First-principles data

Zr4Cr3N7 [C2/m]; DFT (r2SCAN); DOS within ~0.4 eV of EF 0.299 states/eV per atom; spin polarization P close to the Fermi level 16.54 %; highest spin magnetic moment among all atomic sites 3.056 μ_B
NbW3Se8 [P-6m2], +3% biaxial strain in the (0001) plane, other dimensions held; LAK; DOS within ~0.4 eV of EF 0.216 states/eV per atom
Ta3CN2 [Pmm2], -0.8% strain applied along the [100] axis; PW91; DOS within ~0.4 eV of EF 0.235 states/eV per atom
MgBi2O5 [Cmcm], at 3 GPa; rSCAN; DOS within ~0.4 eV of EF 0.277 states/eV per atom
Co3RuSi8 [Pmmm]; DFT (LDA); DOS within ~0.4 eV of EF 0.419 states/eV per atom
Y5Pb3 [P6_3/mcm], biaxially strained by +3% in the (10-10) plane; DFT (LDA); DOS within ~0.4 eV of EF 0.703 states/eV per atom
AlB2Sb3 [Cmc2_1], at a pressure of 16 GPa; DFT (LDA); DOS within ~0.4 eV of EF 0.104 states/eV per atom
TaNBr [P3m1], at a pressure of 4.5 GPa; PBE+D3(BJ); DOS within ~0.4 eV of EF 0.402 states/eV per atom
V2TaMoO8 [Cmmm]; DFT-PBE; DOS within ~0.4 eV of EF 0.477 states/eV per atom; spin polarization P close to the Fermi level 73.69 %; highest spin magnetic moment among all atomic sites 1.524 μ_B
GaB5N4As2 [P3m1]; DFT (LDA) (remark: doubtful); DOS within ~0.4 eV of EF 0.106 states/eV per atom
Pb3Si3P8 [P-6], same cell size and shape as Ge3Si3P8; DFT-PBEsol; DOS within ~0.4 eV of EF 0.435 states/eV per atom
Ni [Fm-3m], nonmagnetic calculation; TPSS (remark: doubtful); DOS within ~0.4 eV of EF 2.161 states/eV per atom
MgTi2O4 [Fd-3m], at a pressure of 10 GPa; SCAN; DOS within ~0.4 eV of EF 0.542 states/eV per atom
Ge4S5Se3 [P3m1], strained +3.6% in shear between [1-100] and [0001]; DFT (LDA); DOS within ~0.4 eV of EF 0.205 states/eV per atom
MgCo6Ge3Si3 [P-6m2], biaxially strained by +1.2% in the (0001) plane; DFT-PBE; DOS within ~0.4 eV of EF 0.535 states/eV per atom; strain-induced change in total energy 3.732 meV/atom; average in-plane normal stress (+ tensile, − compressive) 4.132 GPa
V3S4 [P6_3/m]; DFT (r2SCAN); DOS within ~0.4 eV of EF 0.501 states/eV per atom
Al6N5P [P3m1], same cell size and shape as Ga6N5P; SCAN; DOS within ~0.4 eV of EF 0.039 states/eV per atom
Pt2Ge [Pnma]; DFT-PBEsol; DOS within ~0.4 eV of EF 0.243 states/eV per atom
HfNbC2 [Fmmm]; DFT-PBE; DOS within ~0.4 eV of EF 0.288 states/eV per atom; E − E(Pmmn ordering) -2.941 meV/atom
ZrTiSn2Te8 [P2/m]; LDA (VWN); DOS within ~0.4 eV of EF 0.579 states/eV per atom
Mo3ReSe8 [Pmm2]; DFT (LDA); DOS within ~0.4 eV of EF 0.252 states/eV per atom
β-pyrochlore CsW2O6; DFT (LDA) (remark: doubtful); DOS within ~0.4 eV of EF 0.505 states/eV per atom
Ir5Ni3Ge4 [Pmm2], at 2 GPa; revPBE; DOS within ~0.4 eV of EF 0.577 states/eV per atom
Ag3In5Sn3Sb [Amm2]; DFT (LDA); DOS within ~0.4 eV of EF 0.418 states/eV per atom